Calculated properties

When Nb_3 on a bare (110)-oriented rutile TiO2 substrate is calculated with r²SCAN+rVV10 (remark: depends on the slab's thickness; this method missed its lab check; reactions weren't searched for, so a lower one may exist), the energy of a form that breaks surface bonds, relative to the lowest intact form is -1.08 eV.